DFT results

We ran r²SCAN+rVV10 shifted to the HSE06 gap on Br2CaHg (R-3m) and found that its direct absorption edge (α = 1 μm⁻¹) is 4.09 eV, its calculated offset of the absorption onset above the band gap is 0.34 eV, its direct absorption edge (α = 10 μm⁻¹) is 4.17 eV, its α_direct at λ = 589 nm is 0.00 per μm and its maximum theoretical PV efficiency for a 0.5-micrometer-thick absorber (direct absorption only) is 0.0 %.

We ran r²SCAN shifted to the HSE06 gap on F12NaSc3Tl2 (R-3m) and found that its direct absorption edge (α = 1 μm⁻¹) is 6.62 eV, its calculated offset of the absorption onset above the band gap is 0.10 eV, its direct absorption edge (α = 10 μm⁻¹) is 6.83 eV, its α_direct at λ = 589 nm is 0.00 per μm and its maximum theoretical PV efficiency for a 0.5-micrometer-thick absorber (direct absorption only) is 0.0 %.

We ran r²SCAN+U shifted to the HSE06 gap on Ba4CoO30Ta10 (Imm2) and found that its direct absorption edge (α = 1 μm⁻¹) is 4.59 eV, its calculated offset of the absorption onset above the band gap is 0.69 eV, its direct absorption edge (α = 10 μm⁻¹) is 4.93 eV, its α_direct at λ = 589 nm is 0.00 per μm and its maximum theoretical PV efficiency for a 0.5-micrometer-thick absorber (direct absorption only) is 0.0 %.

We ran r²SCAN shifted to the HSE06 gap on NaTi2(AsO4)3 (R-3c) and found that its direct absorption edge (α = 1 μm⁻¹) is 4.71 eV, its calculated offset of the absorption onset above the band gap is 0.38 eV, its direct absorption edge (α = 10 μm⁻¹) is 4.94 eV, its α_direct at λ = 589 nm is 0.00 per μm and its maximum theoretical PV efficiency for a 0.5-micrometer-thick absorber (direct absorption only) is 0.0 %.

We ran r²SCAN shifted to the HSE06 gap on Ca2Na3O6Ta (Fddd) and found that its direct absorption edge (α = 1 μm⁻¹) is 6.21 eV, its calculated offset of the absorption onset above the band gap is 0.27 eV, its direct absorption edge (α = 10 μm⁻¹) is 6.42 eV, its α_direct at λ = 589 nm is 0.00 per μm and its maximum theoretical PV efficiency for a 0.5-micrometer-thick absorber (direct absorption only) is 0.0 %.

We ran r²SCAN shifted to the HSE06 gap on YScO3 (Imma) and found that its direct absorption edge (α = 1 μm⁻¹) is 5.80 eV, its calculated offset of the absorption onset above the band gap is 0.58 eV, its direct absorption edge (α = 10 μm⁻¹) is 6.37 eV, its α_direct at λ = 589 nm is 0.00 per μm and its maximum theoretical PV efficiency for a 0.5-micrometer-thick absorber (direct absorption only) is 0.0 %.

When MgO4V2 (Cm) is calculated with r²SCAN+U shifted to the HSE06 gap, the direct absorption edge (α = 1 μm⁻¹) is 2.97 eV, the calculated offset of the absorption onset above the band gap is 0.25 eV, the direct absorption edge (α = 10 μm⁻¹) is 3.14 eV, the α_direct at λ = 589 nm is 0.00 per μm and the maximum theoretical PV efficiency for a 0.5-micrometer-thick absorber (direct absorption only) is 4.7 %.

When BaPr2Sc2O7 (P42/mnm) is calculated with r²SCAN shifted to the HSE06 gap (remark: 4f levels left out), the direct absorption edge (α = 1 μm⁻¹) is 5.79 eV, the calculated offset of the absorption onset above the band gap is 0.61 eV, the direct absorption edge (α = 10 μm⁻¹) is 6.15 eV, the α_direct at λ = 589 nm is 0.00 per μm and the maximum theoretical PV efficiency for a 0.5-micrometer-thick absorber (direct absorption only) is 0.0 %.